Simulation summary

| compound | case | functional | remark | permeation barrier (highest point on the lowest-barrier path through the glass, relative to the free gas) [eV] | overall diffusion barrier along the optimal minimum-energy path (MEP) through the glass, referenced to the lowest-energy site [eV] |
|---|---|---|---|---|---|
| amorphous SiO2 of low density | one He atom, at one cell's bottleneck, centred 2.83 Å from the nearest atom of the undisturbed glass, closest contact He to O 2.85 Å | rev-vdW-DF2 on r2SCAN+rVV10 geometries | not checked against measurements; the glass is a bond-switching model; what the saddle joins is unconfirmed | -0.03 | 0.02 |